Crystal & Symmetry & Functional & Cell volume per atom [Å³ per atom] \\
\hline
RbHP2O6 & Cc & r2SCAN & 9.3 \\